Calculated properties

## V4Ni (space group Fmmm, no. 69)
LDA results
density of states within about 0.2 eV of the Fermi energy: 1.394 states/eV per atom